Simulation summary

We ran WC on the (11$\bar{2}$0) rhombohedral Sr$_{2}$NiCu surface [R3m] (8.3 Å film) and found that its near-Fermi-level density of states (DOS, window half-width ≈ 0.2 eV) is 0.682 states/eV per atom.

We ran HSE06 hybrid DFT on the (10$\bar{1}$0) trigonal ScAgSe$_{2}$ surface [P$\bar{3}$m1] (10.0 Å film) and found that its calculated minimum direct energy gap is 1.735 eV.

We ran HSE06 hybrid DFT on tetragonal CaIrGa$_{6}$ [P4/mmm] and found that its calculated band gap E$_{g}$ is 0.00 eV.

When phosphorus replacing selenium (site 2 of 2) in orthorhombic Ba$_{5}$SSe$_{4}$ [Immm] (1 in 20) is calculated with r2SCAN+D3(BJ), the cell spin magnetic moment is 1 Bohr magnetons and the highest spin moment of any atom is 0.705 Bohr magnetons.